vacant O site in amorphous Ga–Sn–Zn oxide (Ga:Sn:Zn = 1:2:4), mean over sites by DFT-HSE06 (remark: a learned potential made the glass; probably too shallow; leaves out levels buried in the valence band, so may be too shallow; some of its traps are shallow in r2SCAN, and may ionise in a larger cell) => filled KS defect level vs. CBM, q = 0 -1.32 eV
diamond cubic silicon (Fd-3m), Pt_Si–Bi_Si, net spin 0 μB at charge +1 and 1 μB at charge 0 by DFT-HSE06 (remark: the spin is unsure; such energies were too low in their lab check) => vertical photoluminescence energy for electron capture at charge +1 0.43 eV, vertical photoionisation energy for electron release from charge state 0 0.84 eV, vertical emission energy for radiative hole capture at charge state 0 0.30 eV, vertical optical ionization energy, hole to the valence band, initial charge state +1 0.71 eV
reaction Ir(EtCp)(chd)* → Ir(chd)* + (EtCp)* on Ir(111) precovered with 5.6 CO per nm², 1.61 nm² cell, chd: 1,3-cyclohexadiene by optB88-vdW//rev-vdW-DF2 (remark: the same calculation in rev-vdW-DF2 missed its lab check on clean surfaces' barriers; DFT didn't follow the whole path; the saddle is mainly another motion than the bond's breaking) => activation barrier relative to the adsorbed reactant 0.75 eV
a free-standing (100) film of 6 cation layers cut from polar orthorhombic (Pca21) ZrO2, polar axis c, 1×2 cell, bare, doped with 2 Dy for Zr and 1 O vacancy per 51 Å² cell, dopants in the second cation layer by r2SCAN+rVV10 (remark: not checked against measurements; the doped film is only metastable) => avg. effective CN of Dy 5.9, mean Dy–ligand bond length 2.237 Å, average Bader charge on the dysprosium atoms 2.08 e, smallest dysprosium–dysprosium spacing 3.72 Å, closest Dy-to-O-vacancy distance 2.02 Å, average change in host bond vectors far from the dopant sites 0.03 Å